gas-phase electron-impact dissociative ionization e + SiF<sub>4</sub>(NH<sub>3</sub>) → SiF<sub>3</sub>(NH<sub>3</sub>)⁺ + F + 2e | PBE0-D3(BJ)//ωB97X-D3(BJ) (remark: not checked against measurements) | thermodynamic threshold energy at 0 K: 12.19 eV